{"formula": "gaseous ZnClBr", "case": "name: bromochlorozinc", "xc": "G0W0@ωB97X-D3(BJ)//ωB97X-D3(BJ)", "remark": "not checked against measurements", "binding energy of the occupied level numbered 2 from the HOMO, degenerate sets counted once [eV]": 12.1, "binding energy of the occupied level numbered 3 from the HOMO, degenerate sets counted once [eV]": 12.6, "binding energy of the occupied level numbered 4 from the HOMO, degenerate sets counted once [eV]": 13.7, "binding energy of the occupied level numbered 5 from the HOMO, degenerate sets counted once [eV]": 18.7, "binding energy of the occupied level numbered 6 from the HOMO, degenerate sets counted once [eV]": 18.9, "binding energy of the occupied level numbered 7 from the HOMO, degenerate sets counted once [eV]": 24.3}
{"formula": "gaseous SnMe4", "case": "name: tetramethyltin", "xc": "G0W0@ωB97X-D3(BJ)//ωB97X-D3(BJ)", "remark": "not checked against measurements", "binding energy of the occupied level numbered 2 from the HOMO, degenerate sets counted once [eV]": 13.8, "binding energy of the occupied level numbered 3 from the HOMO, degenerate sets counted once [eV]": 14.1, "binding energy of the occupied level numbered 4 from the HOMO, degenerate sets counted once [eV]": 14.9, "binding energy of the occupied level numbered 5 from the HOMO, degenerate sets counted once [eV]": 21.8, "binding energy of the occupied level numbered 6 from the HOMO, degenerate sets counted once [eV]": 22.5}
{"formula": "gaseous BaI2", "case": "name: barium diiodide", "xc": "G0W0@ωB97X-D3(BJ)//ωB97X-D3(BJ)", "remark": "not checked against measurements", "binding energy of the occupied level numbered 2 from the HOMO, degenerate sets counted once [eV]": 9.3, "binding energy of the occupied level numbered 3 from the HOMO, degenerate sets counted once [eV]": 9.8, "binding energy of the occupied level numbered 4 from the HOMO, degenerate sets counted once [eV]": 19.4}
{"formula": "gaseous SbCl2(OiPr)", "case": "name: dichloro(isopropoxo)antimony", "xc": "G0W0@ωB97X-D3(BJ)//ωB97X-D3(BJ)", "remark": "not checked against measurements", "binding energy of the occupied level numbered 2 from the HOMO, degenerate sets counted once [eV]": 10.7, "binding energy of the occupied level numbered 3 from the HOMO, degenerate sets counted once [eV]": 11.3, "binding energy of the occupied level numbered 4 from the HOMO, degenerate sets counted once [eV]": 11.5, "binding energy of the occupied level numbered 5 from the HOMO, degenerate sets counted once [eV]": 11.9, "binding energy of the occupied level numbered 6 from the HOMO, degenerate sets counted once [eV]": 12.1, "binding energy of the occupied level numbered 7 from the HOMO, degenerate sets counted once [eV]": 12.6}
{"formula": "gaseous SnH2(NMe3)", "case": "name: dihydrido(trimethylamine)tin", "xc": "G0W0@ωB97X-D3(BJ)//ωB97X-D3(BJ)", "remark": "not checked against measurements", "binding energy of the occupied level numbered 2 from the HOMO, degenerate sets counted once [eV]": 9.9, "binding energy of the occupied level numbered 3 from the HOMO, degenerate sets counted once [eV]": 10.7, "binding energy of the occupied level numbered 4 from the HOMO, degenerate sets counted once [eV]": 13.8, "binding energy of the occupied level numbered 5 from the HOMO, degenerate sets counted once [eV]": 14.1, "binding energy of the occupied level numbered 6 from the HOMO, degenerate sets counted once [eV]": 14.5, "binding energy of the occupied level numbered 7 from the HOMO, degenerate sets counted once [eV]": 14.7}
{"formula": "gaseous BaF2", "case": "name: barium difluoride", "xc": "G0W0@ωB97X-D3(BJ)//ωB97X-D3(BJ)", "remark": "not checked against measurements", "binding energy of the occupied level numbered 2 from the HOMO, degenerate sets counted once [eV]": 11.7, "binding energy of the occupied level numbered 3 from the HOMO, degenerate sets counted once [eV]": 12.1, "binding energy of the occupied level numbered 4 from the HOMO, degenerate sets counted once [eV]": 32.1}
{"formula": "gaseous ZnEt(NMe2)", "case": "name: (dimethylamido)(ethyl)zinc", "xc": "G0W0@ωB97X-D3(BJ)//ωB97X-D3(BJ)", "remark": "not checked against measurements", "binding energy of the occupied level numbered 2 from the HOMO, degenerate sets counted once [eV]": 9.7, "binding energy of the occupied level numbered 3 from the HOMO, degenerate sets counted once [eV]": 11.4, "binding energy of the occupied level numbered 4 from the HOMO, degenerate sets counted once [eV]": 12.3, "binding energy of the occupied level numbered 5 from the HOMO, degenerate sets counted once [eV]": 12.8, "binding energy of the occupied level numbered 6 from the HOMO, degenerate sets counted once [eV]": 13.4, "binding energy of the occupied level numbered 7 from the HOMO, degenerate sets counted once [eV]": 14.4}
{"formula": "gaseous AlH2(CF3)", "case": "name: dihydrido(trifluoromethyl)aluminium", "xc": "G0W0@ωB97X-D3(BJ)//ωB97X-D3(BJ)", "remark": "not checked against measurements", "binding energy of the occupied level numbered 2 from the HOMO, degenerate sets counted once [eV]": 12.3, "binding energy of the occupied level numbered 3 from the HOMO, degenerate sets counted once [eV]": 14.9, "binding energy of the occupied level numbered 4 from the HOMO, degenerate sets counted once [eV]": 15.1, "binding energy of the occupied level numbered 5 from the HOMO, degenerate sets counted once [eV]": 15.5, "binding energy of the occupied level numbered 6 from the HOMO, degenerate sets counted once [eV]": 16.5, "binding energy of the occupied level numbered 7 from the HOMO, degenerate sets counted once [eV]": 19.2}